added sulfur atom in amorphous TaN, in one cell, at the most stable site, with nearby atoms Ta 2.45, Ta 2.50, Ta 2.55, Ta 2.61, N 2.67, Ta 2.69, N 2.73, Ta 3.06 Å away, without zero-point energy
functional: PBEsol on rescaled r2SCAN geometries
remark: not checked against measurements; a most stable site has a host atom moved to another place, and a lower one may have been missed; a learned potential made the glass
ΔE_sol per atom from triplet S2(g) at the lowest-energy site: -2.15 eV

added chlorine atom in amorphous Ta75Si25, in a single cell, at the most stable site, nearest Ta atoms at 2.39, 2.44, 2.51, 2.51, 2.60, 2.80 Å, bare DFT energy without ZPE
functional: RPBE on rescaled r2SCAN geometries
remark: not checked against measurements; a most stable site has a host atom moved to another place, and a lower one may have been missed; a learned potential made the glass
solution energy per atom at the energetically most favourable site, relative to Cl2(g): 1.41 eV

an extra He atom in amorphous MoN, in one cell, at the most stable site, with nearby atoms Mo 2.22, N 2.38, N 2.44, N 2.46, N 2.48, Mo 2.56 Å away, without zero-point energy
functional: RPBE on rescaled r2SCAN geometries
remark: not checked against measurements; a learned potential made the glass
Es at the lowest-energy site per atom, relative to gas-phase He: 0.88 eV

an extra N atom in amorphous Ta75Si25, in one cell, at the most stable site, with nearby atoms Ta 2.09, Ta 2.11, Ta 2.17, Ta 2.18, Ta 2.26, Ta 2.26 Å away, without zero-point energy
functional: PBEsol on rescaled r2SCAN geometries
remark: not checked against measurements; a learned potential made the glass
solution energy per atom at the energetically most favourable site, relative to N2(g): -2.98 eV

added nitrogen atom in amorphous MoN, in a single cell, at the most stable site, nearest Mo atoms at 2.08, 2.10, 2.10, 2.19, 2.26, 2.34 Å, bare DFT energy without ZPE
functional: PBEsol on rescaled r2SCAN geometries
remark: not checked against measurements; a learned potential made the glass
solution energy per atom at the energetically most favourable site, relative to N2(g): -0.94 eV

an extra O atom in amorphous Ta39Al14N47, mean over cells, without zero-point energy
functional: r2SCAN
remark: not checked against measurements; a most stable site has a host atom moved to another place, and a lower one may have been missed; the glass itself settled at a site, which makes this unsure; a learned potential made the glass
ΔE_sol per atom from triplet O2(g) at the lowest-energy site: -4.72 eV

added argon atom in amorphous Ta4N5, in one cell, at the most stable site, with nearby atoms N 2.53, N 2.57, Ta 2.58, N 2.69, N 2.70, N 2.77, N 2.86, Ta 3.00, Ta 3.05, Ta 3.12 Å away, without zero-point energy
functional: PBEsol on rescaled r2SCAN geometries
remark: not checked against measurements; a learned potential made the glass
Es at the lowest-energy site per atom, relative to gas-phase Ar: 3.08 eV